First-principles data

RPBE gives Ni segregant at the N-terminated Rh(111)/WC-type TaN(0001) coincidence interface (one solute per 1.00 nm² of interface, lattice-matched at 16:13 surface cells with a 13.9° twist, mismatch strain of 1.5% and 1.5% taken up by TaN) (remark: the same calculation in r2SCAN missed its lab check; an idealized interface, with no sites tried inside the TaN; the fracture surfaces are metastable) an effect of solute on work of separation, per solute atom, Rice-Wang (positive = cohesion-enhancing, negative = embrittling), TaN-side fracture surface carrying the solute of 0.38 eV.

HSE06 on r²SCAN geometries predicts that an O atom (bonded to 3 In and 1 Zn at 2.04 to 2.36 Å) in a-In-Zn-O (cation ratio In:Zn = 2:1) (melt-quench model no. 8, without defects) (remark: such values missed their lab check; a learned potential made the glass) has a ¹⁷O NMR quadrupolar coupling parameter C_Q of 3.32 MHz.

r²SCAN+rVV10 gives the reaction Ti-O + NH3 → Ti-NH2 + H-O of one molecule with one Ti-O bond in a-TiSi<sub>2</sub>O<sub>6</sub> (average of 3 typical bonds) (remark: barely checked against measurements; a learned potential made the glass; probably about 0.2 eV too low, to judge by coupled cluster on molecules; the search is unsure in glasses with a metal; at some sites the attacked bond doesn't fully break; at some sites a higher saddle may lie on the way) a transition state energy E<sub>TS</sub> (referenced to the free gas and pristine glass) of 0.99 eV.

rev-vdW-DF2 gives the reaction CH3C(C)CH2* → CH3C(C)CH* + H* on Al/Ru-terminated RuAl(110) (remark: not checked against measurements) an energy of reaction with all species adsorbed separately of -0.04 eV.

rev-vdW-DF2 gives the reaction AlH3(N(CH3)3)* → AlH3* + N(CH3)3* on Ir(111) precovered with 2.5 Me-amd per nm² (1.61 nm² cell, Me-amd: N,N'-dimethylacetamidinate) (remark: this method missed its lab check on clean surfaces' barriers; it may split as it lands; the barrier may be too high, as the path starts above the reactants' lowest state) an activation energy from the adsorbed reactant of 1.46 eV.

TASK predicts that an N vacancy near the interface of Si3N4 on the polar faces of Al0.25Ga0.75N (3.9 Å into the Al0.25Ga0.75N from interface 1, the metal face, (0001), of Al0.25Ga0.75N against Si3N4) (remark: one site in one model; shallow levels aren't counted) has a preferred charge state in the p-type limit (Fermi level at the Al<sub>0.25</sub>Ga<sub>0.75</sub>N VBM) of 3 e and a stable charge state at the CBM of Al<sub>0.25</sub>Ga<sub>0.75</sub>N of -1 e.

r2SCAN predicts that an O atom (bonded to 1 In, 1 Ga and 2 Zn at 1.84 to 2.39 Å) in amorphous phase of In-Ga-Zn-O with 2:1:2 cation stoichiometry (melt-quench model no. 6, without defects) (remark: such values missed their lab check; a learned potential made the glass) has a ¹⁷O NMR quadrupolar coupling parameter C_Q of 4.28 MHz and an asymmetry parameter η of the electric field gradient tensor of 0.57.

r²SCAN+rVV10 predicts that the (100) surface of Si<sub>0.5</sub>Ge<sub>0.5</sub>, reconstructed p(2×2) with buckled dimers and initially bare, after adsorbing 1.6 Cl per square nanometre (1.23 nm² slab cell) (remark: one random arrangement of the alloy) has a number of severed backbonds in the slab cell of 0.

r²SCAN ΔSCF on r²SCAN+rVV10 geometries predicts that a C atom (in C2H5Zn; bonded to 2 H, C and Zn) of the adsorbed product of the step ZnEt2 → ZnEt* + Et* on clean rutile TiO<sub>2</sub>(110) (at a coverage of 0.87/nm²) (remark: its lab check passed, but had no case like this; the product may have lower forms) has a C 1s BE (vs. E<sub>vac</sub> of the adsorbate-free surface, one-point calibration to experiment) of 289.43 eV.

r²SCAN on HSE06 geometries gives a phosphorus antisite on the gallium site (P<sub>Ga</sub>) in cubic gallium phosphide (charge +1, spin 1/2, about C3v symmetry, nucleus: Ga with 4 P at 2.34 to 2.39 Å, 6.14 Å from the atom with the most spin, mean of 3 alike) a net unpaired spin inside the atomic Voronoi polyhedron of 0.013 electrons.

HSE06 on r²SCAN geometries predicts that a Zn atom (bonded to 3 O; to 4 O without the defect; 1.75 Å from the defect) at an O vacancy (charge 0; the missing O was bonded to 1 In and 3 Zn; nearest metals Zn at 1.7 Å, In at 1.8 Å, Zn at 2.1 Å, Zn at 2.2 Å and Zn at 3.2 Å) in a-In-Zn-O (cation ratio In:Zn = 1:5) (remark: such values missed their lab check; a learned potential made the glass; includes a lasting rearrangement of the glass) has a ⁶⁷Zn quadrupole coupling C_Q (eQV_zz/h) of -15.9 MHz.

PBEsol on HSE06 geometries predicts that substitutional mercury on the tin site (Hg<sub>Sn</sub>) in cassiterite (tin dioxide) (charge 0, spin 1, about D2h symmetry, nucleus: Sn with 6 O at 2.05 to 2.07 Å, 3.75 Å from the atom with the most spin, mean of 4 alike) (remark: the isotropic part lacks core polarization) has an isotropic ¹¹⁹Sn hyperfine coupling constant A<sub>iso</sub> of 27.0 MHz and an A<sub>dip</sub>(¹¹⁹Sn) (A∥ = A<sub>iso</sub> + 2A_dip) of -1.81 MHz.